Relaxed structures from a DFT study of Au on Y's site in YAl3N4 (Cm)

They can include metastable forms and reference structures, such as a clean host or a free molecule. Learned potentials proposed many of the starting structures, and made any amorphous part.

A periodic cell (Al54AuN72Y17, charge +1, atomic moments summing to 0.8 μB), relaxed in r2SCAN:
144
Lattice="-6.4205 -3.2708 -10.0826 -5.9223 -11.4476 0.0128 -11.8446 6.5415 0.0256" pbc="T T T"
Y -18.275 -9.806 -10.052
Y -18.267 -6.523 -10.055
Y -18.257 -3.194 -10.055
Y -12.339 -11.647 -10.036
Au -6.827 -3.271 -9.999
Y -18.243 0.205 -10.017
N -12.173 -9.934 -8.774
N -18.098 -1.507 -8.756
N -18.059 -8.166 -8.721
N -12.18 -6.58 -8.743
N -18.099 -4.863 -8.732
N -12.198 -3.285 -8.744
N -12.178 -0.012 -8.731
N -12.114 -13.355 -8.632
N -15.422 -9.828 -8.604
N -9.519 -8.19 -8.62
N -15.428 -6.532 -8.607
N -21.367 -4.943 -8.58
N -9.504 -4.901 -8.628
N -15.445 -3.243 -8.609
N -9.5 -1.654 -8.632
N -15.445 0.047 -8.598
N -18.035 1.914 -8.613
N -21.235 -8.174 -8.543
Al -10.478 -9.848 -8.005
Al -16.366 -8.178 -7.98
Al -10.483 -6.56 -7.996
Al -16.396 -4.888 -7.985
Al -10.501 -3.278 -7.995
Al -16.398 -1.59 -7.987
Al -10.475 -0.005 -7.992
Al -22.221 -6.625 -7.921
Al -16.297 1.728 -7.928
Al -13.651 -9.852 -7.649
Al -19.506 -8.172 -7.58
Al -13.667 -6.555 -7.635
Al -19.571 -4.892 -7.612
Al -7.771 -4.825 -7.597
Al -13.675 -3.271 -7.623
Al -7.769 -1.721 -7.597
Al -19.581 -1.598 -7.64
Al -13.655 0.005 -7.612
N -13.499 -11.508 -6.689
N -13.536 -8.211 -6.659
N -7.579 -6.485 -6.7
N -19.452 -3.233 -6.653
N -19.434 -6.522 -6.621
N -13.554 -4.921 -6.638
N -13.552 -1.633 -6.631
N -13.511 1.634 -6.622
N -7.66 -3.273 -6.543
N -11.047 -9.822 -6.138
N -16.942 -8.176 -6.102
N -11.032 -6.547 -6.12
N -16.956 -4.888 -6.111
N -11.069 -3.278 -6.133
N -16.958 -1.613 -6.121
N -5.085 -1.65 -6.111
N -11.018 -0.014 -6.114
N -16.924 1.652 -6.079
Al -11.903 -11.467 -5.617
Al -11.927 -8.185 -5.619
Al -17.829 -6.534 -5.599
Al -11.942 -4.918 -5.61
Al -6.004 -3.27 -5.574
Al -17.846 -3.247 -5.617
Al -11.938 -1.636 -5.604
Al -17.827 0.024 -5.597
Al -11.902 1.628 -5.592
Y -9.113 -9.797 -5.063
Y -9.082 -6.529 -5.057
Y -9.072 0.005 -5.053
Y -15.016 -8.156 -5.016
Y -20.921 -6.561 -4.994
Y -15.042 -4.903 -5.007
Y -9.183 -3.267 -4.978
Y -15.044 -1.657 -5.006
Y -14.994 1.627 -4.987
N -8.986 -11.433 -3.714
N -8.994 -8.166 -3.7
N -8.997 -4.927 -3.67
N -8.997 -1.605 -3.675
N -14.917 -0.027 -3.654
N -9.005 1.645 -3.695
N -12.263 -8.169 -3.57
N -18.168 -6.545 -3.567
N -14.95 -6.524 -3.629
N -6.322 -6.533 -3.584
N -12.26 -4.91 -3.559
N -18.166 -3.253 -3.575
N -14.948 -3.288 -3.624
N -6.319 -3.264 -3.555
N -12.255 -1.651 -3.559
N -6.327 0.005 -3.589
N -12.247 1.625 -3.561
N -14.898 3.264 -3.643
Al -7.288 -8.16 -2.951
Al -19.098 -4.895 -2.997
Al -7.296 1.643 -2.952
Al -13.225 -6.529 -2.912
Al -7.287 -4.904 -2.937
Al -13.222 -3.284 -2.908
Al -7.29 -1.628 -2.941
Al -13.206 -0.018 -2.921
Al -13.193 3.257 -2.914
Al -10.481 -8.167 -2.594
Al -16.451 -6.565 -2.554
Al -10.482 -4.92 -2.564
Al -4.552 -3.273 -2.587
Al -16.451 -3.242 -2.551
Al -10.483 -1.628 -2.568
Al -16.405 0.002 -2.55
Al -4.553 0.006 -2.619
Al -10.485 1.63 -2.574
N -10.342 -9.813 -1.607
N -10.354 -6.554 -1.578
N -4.419 -4.898 -1.597
N -10.355 -3.273 -1.593
N -4.411 -1.62 -1.611
N -10.356 0 -1.588
N -10.384 3.262 -1.571
N -16.319 -4.905 -1.545
N -16.307 -1.626 -1.547
N -1.933 0.005 -1.221
N -7.828 -8.176 -1.076
N -7.845 -4.907 -1.072
N -7.85 -1.628 -1.076
N -13.77 -0.011 -1.054
N -7.859 1.649 -1.084
N -13.798 -6.524 -1.048
N -13.796 -3.285 -1.042
N -13.738 3.269 -1.04
Al -8.748 -9.782 -0.579
Al -8.726 -6.547 -0.561
Al -8.734 -3.272 -0.565
Al -2.817 -1.662 -0.583
Al -8.74 0.005 -0.565
Al -8.746 3.279 -0.563
Al -14.685 -4.902 -0.463
Al -14.664 -1.636 -0.541
Al -14.644 1.636 -0.546
Y -5.914 -4.977 0.01
Y -5.921 -1.662 0.001
Y -5.926 1.627 -0.005

A periodic cell (Al27AuN36Y8, charge -2), relaxed in r2SCAN with forces of up to 0.14 eV/Å left:
72
Lattice="0 -9.8123 0 9.1326 0 5.0285 -8.6343 -4.9061 5.0669" pbc="T T T"
N 0.135 -4.932 1.273
N 0.161 -8.285 1.374
N 0.162 -1.604 1.412
Al 1.837 -8.259 2.078
Al 1.82 -4.925 2.059
Al 1.85 -1.595 2.082
Al -1.308 -8.249 2.432
Al -1.31 -4.929 2.428
Al -1.323 -1.61 2.442
N -1.205 -6.571 3.422
N 4.709 -4.925 3.448
N -1.201 -3.291 3.43
N -1.231 -9.836 3.505
N 4.718 -8.176 3.456
N 4.729 -1.672 3.45
N 7.061 -9.812 3.916
N 1.282 -4.923 3.946
N -4.636 -9.824 3.979
N 1.287 -8.206 3.984
N -4.624 -6.555 4.005
N 7.206 -6.551 3.967
N -4.62 -3.279 4.001
N 1.295 -1.643 3.994
Al -5.517 -11.464 4.495
Al 0.393 -9.831 4.5
Al -5.518 -8.185 4.496
Al 6.34 -8.194 4.496
Al 0.398 -6.566 4.466
Al -5.569 -4.918 4.545
Al 6.339 -4.917 4.481
Al 0.402 -3.278 4.469
Al 6.355 -1.632 4.491
Y 3.217 -8.191 5.049
Y 3.234 -1.64 5.044
Y -8.609 -11.602 5.068
Y -2.727 -9.828 5.085
Y -8.608 -8.075 5.062
Y -2.68 -6.556 5.056
Y 3.209 -4.918 5.062
Y -2.679 -3.287 5.06
N -2.568 -11.468 6.426
N 3.365 -9.824 6.401
N -2.564 -8.187 6.422
N 3.366 -6.564 6.396
N -2.528 -4.922 6.397
N 3.373 -3.267 6.388
N -5.821 -11.469 6.529
N 0.1 -9.826 6.544
N -5.817 -8.191 6.532
N 6.022 -8.189 6.533
N 0.101 -6.561 6.509
N 6.019 -4.919 6.519
N 0.104 -3.274 6.516
N 6.023 -1.646 6.532
N -5.72 -4.922 6.599
Al 5.068 -9.823 7.14
Al -0.862 -11.465 7.17
Al -0.859 -8.185 7.167
Al 5.06 -6.556 7.156
Al -0.835 -4.917 7.226
Al 5.062 -3.283 7.154
Al -4.058 -11.47 7.529
Al 1.882 -9.828 7.519
Al -4.052 -8.191 7.53
Al 1.858 -6.546 7.529
Al 1.868 -3.278 7.508
Al -3.979 -4.923 7.553
N 2.132 -4.905 8.361
N 2.025 -11.458 8.476
N 2.026 -8.2 8.475
N -1.431 -8.192 9.031
Au 0.537 -5.027 9.85

A periodic cell (Al27AuN36Y8, charge +2), relaxed in HSE06 with forces of up to 0.29 eV/Å left:
72
Lattice="0 -9.8123 0 9.1326 0 5.0285 -8.6343 -4.9061 5.0669" pbc="T T T"
Y 0.042 -6.849 0.166
Y 0.043 -2.953 0.165
N 0.139 -4.902 1.097
N 0.22 -10.456 1.582
N 0.22 -9.188 1.573
Al 1.81 -4.904 1.991
Al 2.148 -8.307 2.139
Al 2.147 -1.505 2.142
Al -1.323 -4.905 2.277
Al -1.508 -11.303 2.515
Al -1.509 -8.326 2.513
N -1.114 -6.61 3.2
N -1.115 -3.204 3.206
N 4.764 -4.906 3.41
N 4.631 -8.167 3.476
N 4.632 -1.647 3.476
N -1.376 -9.813 3.643
N 1.277 -11.387 3.858
N 6.914 -9.809 3.904
N 1.275 -8.235 3.852
N 1.306 -4.905 3.85
N -4.713 -9.81 4.014
N -4.567 -6.562 3.983
N 7.29 -6.583 4.026
N -4.569 -3.246 3.982
N 7.291 -3.225 4.026
Al 0.444 -6.554 4.343
Al 0.444 -3.257 4.347
Al -5.555 -11.476 4.472
Al 0.336 -9.812 4.541
Al 6.262 -8.155 4.503
Al -5.554 -8.145 4.473
Al -5.423 -4.905 4.534
Al 6.413 -4.904 4.474
Al 6.263 -1.654 4.503
Y -2.583 -6.575 4.968
Y 3.236 -4.907 5.011
Y -2.586 -3.241 4.971
Y 3.15 -11.422 5.106
Y 3.148 -8.203 5.103
Y -2.861 -9.814 5.238
N -2.523 -4.91 6.273
N -2.548 -11.531 6.449
N -2.549 -8.097 6.448
N 0.126 -6.553 6.401
N 3.354 -6.536 6.38
N 0.129 -3.26 6.401
N 3.354 -3.278 6.381
N -5.9 -11.501 6.495
N 5.984 -11.418 6.528
N 0.094 -9.811 6.55
N 3.268 -9.812 6.476
N 5.983 -8.204 6.529
N -5.899 -8.12 6.497
N -5.573 -4.906 6.541
N 6.014 -4.905 6.482
Al -0.835 -4.905 7.014
Al 5.05 -6.527 7.134
Al 5.05 -3.284 7.135
Al -0.826 -11.475 7.184
Al 4.972 -9.811 7.187
Al -0.827 -8.149 7.184
Al 1.882 -6.533 7.499
Al -3.862 -4.907 7.548
Al 1.882 -3.281 7.5
Al -4.017 -11.476 7.555
Al 1.797 -9.813 7.621
Al -4.017 -8.149 7.555
N 2.154 -4.907 8.503
N 1.897 -11.497 8.566
N 1.898 -8.129 8.567
Au 0.281 -4.896 9.244

A periodic cell (Al27AuN36Y8, charge +1, net moment 1 μB), relaxed in HSE06 with forces of up to 0.18 eV/Å left:
72
Lattice="0 -9.8123 0 9.1326 0 5.0285 -8.6343 -4.9061 5.0669" pbc="T T T"
N 0.166 -4.92 1.2
N 0.22 -8.465 1.359
N 0.219 -1.373 1.358
Al 1.856 -4.918 2.02
Al 1.955 -8.279 2.082
Al 1.954 -1.559 2.08
Al -1.301 -4.921 2.347
Al -1.347 -11.387 2.433
Al -1.347 -8.27 2.432
N -1.143 -6.587 3.307
N -1.142 -3.258 3.31
N 4.74 -8.202 3.411
N 4.732 -4.923 3.394
N 4.74 -1.642 3.409
N -1.239 -9.828 3.49
N 1.345 -8.207 3.929
N 1.31 -4.92 3.886
N 1.342 -1.63 3.927
N -4.644 -9.823 3.951
N -4.62 -6.542 3.957
N -4.623 -3.293 3.957
Al -5.524 -11.47 4.45
Al -5.524 -8.178 4.448
Al 6.338 -8.156 4.42
Al 0.449 -6.569 4.39
Al 6.362 -4.918 4.424
Al 0.451 -3.268 4.391
Al 6.337 -1.681 4.422
Al 0.418 -9.825 4.467
Al -5.513 -4.919 4.537
Y 3.253 -8.19 5.042
Y -2.645 -6.569 4.968
Y 3.226 -4.915 5.005
Y -2.648 -3.273 4.967
Y 3.252 -1.656 5.038
Y -8.596 -11.597 5.079
Y -2.74 -9.827 5.079
Au 8.734 -9.825 5.074
Y -8.592 -8.055 5.079
N -2.527 -4.921 6.293
N -2.556 -11.497 6.37
N 3.344 -9.829 6.376
N -2.558 -8.158 6.371
N 0.119 -6.564 6.435
N 3.338 -6.534 6.386
N 0.12 -3.274 6.436
N 3.338 -3.305 6.387
N -5.837 -11.487 6.493
N 0.106 -9.825 6.489
N -5.837 -8.162 6.492
N 6.033 -8.199 6.463
N -5.689 -4.919 6.529
N 6.029 -4.918 6.468
N 6.033 -1.639 6.463
Al -0.808 -4.919 7.013
Al -0.847 -11.461 7.112
Al 5.05 -9.826 7.113
Al -0.848 -8.19 7.112
Al 5.058 -6.535 7.11
Al 5.058 -3.301 7.11
Al -4.032 -11.478 7.481
Al 1.858 -9.83 7.491
Al -4.033 -8.179 7.483
Al 1.834 -6.588 7.462
Al -3.96 -4.921 7.466
Al 1.834 -3.257 7.463
N 1.973 -11.467 8.473
N 1.973 -8.191 8.47
N 1.98 -4.924 8.471
N -1.413 -4.917 8.836
N -1.377 -11.459 8.996
N -1.376 -8.187 8.997

A periodic cell (Al27AuN36Y8, net moment 2 μB), relaxed in HSE06:
72
Lattice="0 -9.8123 0 9.1326 0 5.0285 -8.6343 -4.9061 5.0669" pbc="T T T"
Y 0.02 -6.661 0.012
Y 0.023 -3.156 0.014
N 0.139 -4.909 1.253
N 0.121 -8.336 1.388
N 0.12 -1.48 1.391
Al 1.858 -8.243 2.091
Al 1.829 -4.906 2.053
Al 1.857 -1.569 2.091
Al -1.322 -4.908 2.403
Al -1.374 -11.386 2.457
Al -1.374 -8.242 2.457
N -1.201 -6.558 3.388
N 4.715 -4.908 3.425
N -1.2 -3.257 3.389
N 4.749 -1.622 3.448
N -1.264 -9.814 3.518
N 4.748 -8.194 3.45
N 1.282 -4.904 3.925
N 1.302 -11.432 3.962
N -4.658 -9.808 3.974
N 1.301 -8.189 3.96
N -4.633 -6.53 3.976
N -4.634 -3.276 3.976
Al 0.407 -6.551 4.434
Al 0.407 -3.257 4.435
Al -5.535 -11.455 4.474
Al 0.384 -9.811 4.491
Al -5.536 -8.164 4.475
Al 6.355 -8.164 4.484
Al -5.549 -4.904 4.492
Al 6.343 -4.903 4.459
Al 6.356 -1.642 4.482
Y 3.233 -11.439 5.04
Y 3.229 -8.181 5.04
Y -2.679 -6.536 5.036
Y 3.208 -4.904 5.031
Y -2.68 -3.276 5.036
Y -2.756 -9.814 5.1
N -2.572 -11.474 6.403
N 3.337 -9.81 6.388
N -2.572 -8.152 6.402
N 3.354 -6.541 6.374
N -2.524 -4.906 6.398
N 3.353 -3.267 6.374
N -5.846 -11.471 6.524
N 0.091 -9.81 6.522
N -5.846 -8.151 6.525
N 6.01 -8.184 6.504
N 0.104 -6.551 6.478
N 6.018 -4.903 6.494
N 0.104 -3.258 6.479
N 6.011 -1.624 6.502
N -5.752 -4.905 6.55
Al -0.862 -11.448 7.144
Al 5.037 -9.81 7.135
Al -0.862 -8.173 7.144
Al 5.054 -6.532 7.126
Al -0.801 -4.904 7.122
Al 5.053 -3.274 7.127
Al -4.045 -11.468 7.52
Al 1.859 -9.813 7.508
Al -4.044 -8.16 7.521
Al 1.852 -6.562 7.469
Al -4.005 -4.908 7.51
Al 1.851 -3.25 7.468
N 1.995 -4.904 8.382
N 1.984 -11.451 8.479
N 1.984 -8.174 8.479
N -1.404 -11.445 9.022
N -1.404 -8.172 9.022
N -1.39 -4.902 8.98
Au 0.639 -4.915 9.983

A periodic cell (Al27AuN36Y8, charge -1, net moment 1 μB), relaxed in HSE06 with forces of up to 0.15 eV/Å left:
72
Lattice="0 -9.8123 0 9.1326 0 5.0285 -8.6343 -4.9061 5.0669" pbc="T T T"
N 0.148 -4.92 1.237
N 0.2 -8.334 1.408
N 0.218 -1.505 1.421
Al 1.836 -4.915 2.044
Al 1.907 -8.264 2.097
Al 1.92 -1.568 2.103
Al -1.324 -11.392 2.442
Al -1.332 -8.251 2.442
Al -1.303 -4.916 2.4
N 4.705 -8.172 3.441
N -1.182 -6.565 3.386
N 4.726 -4.912 3.43
N -1.179 -3.267 3.386
N 4.712 -1.649 3.439
N -1.237 -9.823 3.514
N 1.289 -4.914 3.92
N -4.638 -9.817 3.98
N 1.321 -8.194 3.979
N -4.632 -6.545 3.98
N -4.63 -3.276 3.979
N 1.329 -1.632 3.987
Al 6.329 -8.173 4.447
Al 0.417 -6.56 4.447
Al 0.421 -3.264 4.447
Al -5.529 -11.461 4.477
Al 0.408 -9.821 4.494
Al -5.528 -8.175 4.478
Al -5.592 -4.911 4.519
Al 6.356 -4.908 4.46
Al 6.337 -1.638 4.451
Y -2.682 -6.555 5.017
Y 3.214 -4.914 5.031
Y -2.68 -3.27 5.015
Y -8.604 -11.599 5.075
Au 8.711 -9.85 5.113
Y -2.731 -9.816 5.098
Y 3.234 -8.182 5.071
Y -8.601 -8.049 5.082
Y 3.246 -1.646 5.073
N -2.541 -4.911 6.335
N -2.564 -11.476 6.402
N 3.349 -9.819 6.408
N -2.561 -8.16 6.403
N 3.351 -6.535 6.388
N 3.354 -3.296 6.39
N -5.826 -11.468 6.522
N 0.099 -9.817 6.526
N -5.821 -8.173 6.525
N 6.014 -8.182 6.506
N 0.107 -6.545 6.486
N 6.029 -4.912 6.501
N 0.108 -3.275 6.485
N 6.015 -1.639 6.503
N -5.707 -4.912 6.569
Al -0.852 -11.461 7.145
Al 5.055 -9.818 7.14
Al -0.85 -8.171 7.146
Al 5.053 -6.538 7.136
Al -0.829 -4.906 7.11
Al 5.054 -3.288 7.135
Al -4.046 -11.462 7.513
Al 1.863 -9.821 7.523
Al -4.041 -8.175 7.515
Al 1.868 -6.507 7.531
Al -3.974 -4.91 7.514
Al 1.869 -3.319 7.529
N 1.992 -11.463 8.482
N 1.991 -8.178 8.484
N 1.975 -4.912 8.503
N -1.541 -4.894 8.877
N -1.406 -11.451 9.018
N -1.404 -8.176 9.019

A periodic cell (Al27AuN36Y8, charge -2), relaxed in HSE06:
72
Lattice="0 -9.8123 0 9.1326 0 5.0285 -8.6343 -4.9061 5.0669" pbc="T T T"
N 0.141 -4.931 1.255
N 0.178 -8.274 1.357
N 0.26 -1.642 1.466
Al 1.83 -4.915 2.043
Al 1.847 -8.253 2.069
Al 1.938 -1.598 2.109
Al -1.294 -8.244 2.417
Al -1.297 -4.922 2.421
Al -1.301 -1.598 2.419
N 4.696 -8.151 3.441
N -1.206 -6.565 3.417
N 4.711 -4.911 3.44
N -1.193 -3.278 3.419
N 4.748 -1.64 3.433
N -1.21 -9.833 3.494
N 1.284 -4.914 3.929
N -4.631 -9.811 3.974
N 1.303 -8.193 3.978
N -4.647 -6.538 3.982
N -4.638 -3.277 3.983
N 1.357 -1.636 4.018
Al -5.524 -11.454 4.477
Al 0.42 -9.829 4.489
Al -5.525 -8.175 4.487
Al 6.324 -8.145 4.452
Al 0.399 -6.559 4.451
Al -5.615 -4.905 4.526
Al 6.341 -4.905 4.458
Al 0.418 -3.259 4.455
Al 6.411 -1.596 4.45
Y -2.703 -6.54 5.027
Y 3.202 -4.914 5.039
Y -2.693 -3.258 5.023
Y -8.609 -11.602 5.064
Y -2.713 -9.812 5.066
Y 3.218 -8.177 5.056
Y 3.29 -1.642 5.07
Au 8.697 -0.283 5.085
N -2.545 -4.896 6.34
N -2.569 -11.452 6.401
N 3.359 -9.808 6.397
N -2.555 -8.167 6.385
N 3.343 -6.538 6.391
N 3.356 -3.294 6.391
N -5.818 -11.456 6.512
N 0.103 -9.812 6.526
N -5.78 -8.189 6.531
N 6.012 -8.173 6.51
N 0.102 -6.539 6.496
N 6.025 -4.912 6.509
N 0.109 -3.259 6.492
N 5.997 -1.648 6.523
N -5.718 -4.91 6.576
Al -0.86 -11.45 7.147
Al 5.065 -9.812 7.134
Al -0.854 -8.17 7.14
Al 5.047 -6.539 7.139
Al -0.834 -4.884 7.127
Al 5.053 -3.287 7.143
Al -4.06 -11.45 7.505
Al 1.875 -9.817 7.514
Al -4.017 -8.176 7.522
Al 1.86 -6.502 7.55
Al -3.975 -4.897 7.524
Al 1.871 -3.307 7.53
N 2.011 -11.452 8.47
N 2.004 -8.183 8.485
N 1.979 -4.896 8.489
N -1.561 -14.629 8.867
N -1.418 -11.433 9.014
N -1.432 -8.195 8.995
Y 0.504 -8.068 10.09

A periodic cell (Al27AuN36Y8, charge +2), relaxed in DD-RSH-CAM with forces of up to 0.31 eV/Å left:
72
Lattice="0 -9.8123 0 9.1326 0 5.0285 -8.6343 -4.9061 5.0669" pbc="T T T"
Y 0.041 -6.84 0.156
Y 0.043 -2.962 0.155
N 0.134 -4.902 1.101
N 0.217 -10.448 1.59
N 0.217 -9.195 1.582
Al 1.804 -4.904 1.993
Al 2.147 -8.307 2.14
Al 2.144 -1.504 2.143
Al -1.323 -4.905 2.283
Al -1.511 -11.301 2.52
Al -1.512 -8.327 2.518
N -1.117 -6.612 3.207
N -1.12 -3.202 3.213
N 4.766 -4.906 3.418
N 4.638 -8.167 3.475
N 4.64 -1.646 3.475
N -1.373 -9.813 3.645
N 1.3 -4.905 3.849
N 6.917 -9.81 3.901
N 1.279 -8.233 3.855
N 1.281 -1.578 3.86
N -4.573 -13.057 3.981
N -4.713 -9.81 4.015
N -4.571 -6.562 3.982
N 7.288 -6.582 4.025
N 7.289 -3.226 4.024
Al 0.442 -6.556 4.34
Al 0.44 -3.254 4.345
Al -5.556 -11.475 4.471
Al 0.341 -9.812 4.537
Al 6.265 -8.159 4.498
Al -5.554 -8.146 4.472
Al -5.427 -4.905 4.527
Al 6.412 -4.904 4.477
Al 6.266 -1.65 4.499
Y -2.591 -6.577 4.972
Y 3.229 -4.908 5.009
Y -2.594 -3.24 4.975
Y 3.156 -11.42 5.102
Y 3.154 -8.204 5.1
Y -2.859 -9.814 5.234
N -2.525 -4.91 6.272
N -2.548 -11.526 6.449
N -2.548 -8.102 6.448
N 0.123 -6.552 6.405
N 3.355 -6.537 6.376
N 0.126 -3.261 6.407
N 3.355 -3.277 6.375
N -5.906 -11.501 6.495
N 5.984 -11.417 6.532
N 3.271 -9.812 6.474
N 5.983 -8.206 6.533
N -5.905 -8.12 6.498
N -5.575 -4.906 6.544
N 6.015 -4.905 6.49
N 0.096 -9.811 6.551
Al -0.841 -4.906 7.011
Al 5.045 -6.527 7.134
Al 5.045 -3.283 7.134
Al -0.828 -11.475 7.181
Al 4.968 -9.811 7.189
Al -0.829 -8.149 7.181
Al 1.89 -6.533 7.498
Al -3.86 -4.908 7.547
Al 1.89 -3.281 7.499
Al -4.005 -11.475 7.563
Al 1.802 -9.813 7.616
Al -4.005 -8.15 7.562
N 2.16 -4.907 8.491
N 1.902 -11.496 8.564
N 1.903 -8.13 8.565
Au 0.286 -4.897 9.234

A periodic cell (Al27AuN36Y8, charge +1, net moment 1 μB), relaxed in DD-RSH-CAM with forces of up to 0.23 eV/Å left:
72
Lattice="0 -9.8123 0 9.1326 0 5.0285 -8.6343 -4.9061 5.0669" pbc="T T T"
N 0.163 -4.92 1.199
N 0.215 -8.449 1.364
N 0.214 -1.39 1.363
Al 1.849 -4.922 2.02
Al 1.951 -8.282 2.078
Al 1.949 -1.557 2.077
Al -1.346 -11.386 2.441
Al -1.346 -8.263 2.441
Al -1.298 -4.919 2.351
N -1.141 -6.582 3.316
N -1.144 -3.256 3.315
N 4.736 -8.197 3.406
N 4.734 -4.918 3.398
N 4.737 -1.643 3.406
N -1.237 -9.825 3.493
N 1.344 -8.208 3.927
N 1.311 -4.919 3.888
N 1.341 -1.636 3.927
N -4.644 -9.825 3.95
N -4.612 -6.547 3.962
N -4.613 -3.29 3.96
Al -5.524 -11.471 4.446
Al -5.521 -8.18 4.448
Al 6.328 -8.155 4.414
Al 0.449 -6.569 4.387
Al 6.363 -4.92 4.421
Al 0.444 -3.272 4.387
Al 6.331 -1.683 4.415
Al 0.419 -9.827 4.462
Al -5.496 -4.919 4.533
Y 3.254 -8.19 5.033
Y -2.642 -6.569 4.973
Y 3.225 -4.929 5.004
Y -2.643 -3.274 4.972
Y 3.252 -1.644 5.034
Y -8.596 -11.594 5.074
Y -2.741 -9.827 5.074
Au 8.673 -9.826 5.112
Y -8.594 -8.059 5.073
N -2.524 -4.921 6.295
N -2.556 -11.492 6.371
N 3.343 -9.826 6.373
N -2.554 -8.163 6.37
N 0.12 -6.565 6.444
N 3.345 -6.541 6.38
N 0.122 -3.275 6.446
N 3.344 -3.301 6.373
N -5.838 -11.489 6.492
N 0.11 -9.826 6.491
N -5.842 -8.164 6.495
N 6.031 -8.198 6.469
N -5.689 -4.92 6.524
N 6.028 -4.919 6.473
N 6.031 -1.641 6.469
Al -0.813 -4.919 7.029
Al -0.851 -11.458 7.113
Al 5.046 -9.826 7.112
Al -0.85 -8.194 7.114
Al 5.058 -6.536 7.114
Al 5.055 -3.302 7.111
Al 1.845 -3.243 7.45
Al -4.028 -11.472 7.482
Al 1.865 -9.826 7.494
Al -4.026 -8.179 7.48
Al 1.842 -6.597 7.45
Al -3.956 -4.92 7.467
N 2.036 -4.92 8.425
N 1.977 -11.466 8.471
N 1.979 -8.185 8.472
N -1.439 -4.917 8.841
N -1.379 -11.462 8.996
N -1.379 -8.188 8.998

A periodic cell (Al27AuN36Y8, net moment 2 μB), relaxed in DD-RSH-CAM with forces of up to 0.10 eV/Å left:
72
Lattice="0 -9.8123 0 9.1326 0 5.0285 -8.6343 -4.9061 5.0669" pbc="T T T"
N 0.136 -4.91 1.256
N 0.117 -8.315 1.392
N 0.114 -1.5 1.394
Al 1.856 -8.242 2.089
Al 1.825 -4.906 2.054
Al 1.853 -1.571 2.089
Al -1.32 -4.909 2.408
Al -1.374 -11.389 2.459
Al -1.375 -8.241 2.459
N -1.203 -6.558 3.396
N 4.717 -4.908 3.428
N -1.202 -3.259 3.396
N -1.261 -9.814 3.514
N 4.748 -8.192 3.452
N 4.749 -1.624 3.45
N 1.281 -4.904 3.925
N 1.299 -11.431 3.959
N -4.656 -9.807 3.972
N 1.298 -8.19 3.956
N -4.63 -6.531 3.976
N -4.631 -3.275 3.976
Al 0.405 -6.551 4.431
Al 0.405 -3.257 4.431
Al -5.533 -11.454 4.469
Al 0.381 -9.811 4.487
Al -5.535 -8.163 4.47
Al 6.347 -8.153 4.488
Al -5.548 -4.904 4.483
Al 6.34 -4.903 4.458
Al 6.348 -1.651 4.487
Y 3.227 -11.439 5.038
Y 3.225 -8.181 5.038
Y -2.68 -6.534 5.043
Y 3.208 -4.904 5.031
Y -2.681 -3.278 5.042
Y -8.613 -11.562 5.073
Y -2.754 -9.814 5.096
Y -8.611 -8.068 5.076
N -2.572 -11.471 6.401
N 3.338 -9.81 6.384
N -2.573 -8.155 6.401
N 3.356 -6.544 6.369
N -2.522 -4.906 6.408
N 3.355 -3.264 6.369
N -5.847 -11.47 6.526
N 0.09 -9.809 6.525
N -5.847 -8.153 6.527
N 6.008 -8.183 6.509
N 0.106 -6.551 6.482
N 6.016 -4.902 6.498
N 0.106 -3.257 6.483
N 6.009 -1.625 6.507
N -5.755 -4.906 6.555
Al -0.865 -11.447 7.142
Al 5.033 -9.81 7.133
Al -0.865 -8.173 7.143
Al 5.05 -6.532 7.127
Al -0.795 -4.904 7.121
Al 5.049 -3.273 7.128
Al -4.039 -11.466 7.521
Al 1.866 -9.813 7.506
Al -4.039 -8.162 7.522
Al 1.861 -6.559 7.47
Al -4.006 -4.908 7.513
Al 1.86 -3.254 7.47
N 2.017 -4.904 8.368
N 1.99 -11.451 8.477
N 1.989 -8.174 8.477
N -1.405 -11.443 9.02
N -1.405 -8.173 9.022
N -1.422 -4.901 8.974
Au 0.668 -4.916 9.988

A periodic cell (Al27AuN36Y8, charge -1, net moment 1 μB), relaxed in DD-RSH-CAM with forces of up to 0.16 eV/Å left:
72
Lattice="0 -9.8123 0 9.1326 0 5.0285 -8.6343 -4.9061 5.0669" pbc="T T T"
N 0.143 -4.92 1.238
N 0.198 -8.311 1.415
N 0.214 -1.528 1.427
Al 1.829 -4.915 2.045
Al 1.903 -8.259 2.101
Al 1.913 -1.573 2.105
Al -1.327 -8.247 2.447
Al -1.301 -4.916 2.406
Al -1.32 -1.585 2.446
N 4.711 -8.17 3.439
N -1.185 -6.564 3.393
N 4.723 -4.912 3.43
N -1.183 -3.268 3.393
N 4.717 -1.651 3.438
N -1.229 -9.823 3.51
N 1.292 -4.913 3.923
N -4.634 -9.816 3.977
N 1.318 -8.193 3.984
N -4.631 -6.546 3.98
N -4.63 -3.275 3.979
N 1.323 -1.634 3.99
Al 6.332 -8.176 4.442
Al 0.412 -6.557 4.445
Al 0.414 -3.268 4.446
Al 6.339 -1.635 4.443
Al -5.524 -11.459 4.471
Al 0.408 -9.82 4.494
Al -5.524 -8.175 4.472
Al -5.595 -4.912 4.511
Al 6.349 -4.909 4.455
Y -2.682 -6.549 5.018
Y 3.213 -4.914 5.034
Y -2.682 -3.273 5.016
Y -8.609 -11.602 5.074
Au 8.738 -9.851 5.111
Y -2.727 -9.82 5.09
Y 3.234 -8.187 5.065
Y -8.606 -8.046 5.08
Y 3.242 -1.64 5.067
N -2.548 -4.911 6.341
N -2.565 -11.474 6.4
N 3.355 -9.819 6.404
N -2.562 -8.163 6.399
N 3.352 -6.539 6.385
N 3.354 -3.289 6.386
N -5.826 -11.464 6.521
N 0.1 -9.817 6.531
N -5.821 -8.177 6.524
N 6.016 -8.18 6.511
N 0.105 -6.547 6.49
N 6.027 -4.912 6.504
N 0.106 -3.274 6.49
N 6.016 -1.641 6.507
N -5.719 -4.913 6.575
Al -0.856 -11.461 7.144
Al 5.058 -9.817 7.137
Al -0.855 -8.171 7.146
Al 5.049 -6.538 7.136
Al -0.836 -4.907 7.114
Al 5.05 -3.287 7.136
Al -4.041 -11.461 7.513
Al 1.874 -9.819 7.519
Al -4.037 -8.176 7.514
Al 1.875 -6.51 7.532
Al -3.98 -4.911 7.516
Al 1.875 -3.316 7.53
N 1.996 -11.458 8.485
N 1.996 -8.181 8.487
N 1.992 -4.912 8.485
N -1.548 -4.895 8.877
N -1.407 -11.45 9.018
N -1.406 -8.178 9.019
